First-principles data

Ga2IrHf5 (#69), neutral Ir antisite on the Ga site, 32-atom supercell, elemental reference states by MS-B86bl (remark: doubtful: it includes the strain energy of another functional's geometry) => ΔE_f -0.81 eV
Au9MnMg2 (#123), neutral Au vacancy (site 1 of 4), 24-atom supercell, elemental reference states by PBEsol => ΔE_f 0.90 eV
CaAsN (#11), neutral N vacancy, 48-atom supercell, elemental reference states by r²SCAN+D3(BJ) => ΔE_f 0.84 eV
Cu4CsS3 (#123), neutral Cu vacancy, 32-atom supercell, elemental reference states by r2SCAN => ΔE_f 0.37 eV
NaSrVF6 (P312), neutral H interstitial, 27-atom cell, from the pure elements by r²SCAN+D3(BJ)-ATM => ΔE_f 1.93 eV
Sc5PdGa4 (P4/mmm), neutral Ga vacancy (8-fold site), 40-atom cell, from the pure elements by PBEsol => ΔE_f 1.41 eV
RaMnTeO6 (P312), neutral Mn interstitial, 27-atom cell, from the pure elements by PBEsol => ΔE_f 2.37 eV
PtNbS3Se (#6), neutral S vacancy (site 1 of 3), 24-atom supercell, elemental reference states by SCAN+rVV10 (remark: doubtful: it includes the strain energy of another functional's geometry) => ΔE_f 1.21 eV
HfZnLaAs3 (#11), neutral As vacancy (next to 2 Hf, 3 La and 1 Zn), 24-atom supercell, elemental reference states by HSE06 (remark: doubtful: it includes the strain energy of another functional's geometry) => ΔE_f 2.52 eV
NiRhZrMg (#216), neutral Rh antisite on the Zr site, 32-atom supercell, elemental reference states by r2SCAN => ΔE_f 1.61 eV
ZnCdGeO4 (#8), neutral O vacancy (site 1 of 8), 28-atom supercell, elemental reference states by HSE06 (remark: doubtful: it includes the strain energy of another functional's geometry) => ΔE_f 3.86 eV
Al5Ga3PAs7 (#6), neutral As vacancy (site 7 of 7), 32-atom supercell, elemental reference states by PBEsol+D3(BJ) (remark: doubtful: it includes the strain energy of another functional's geometry) => ΔE_f 3.74 eV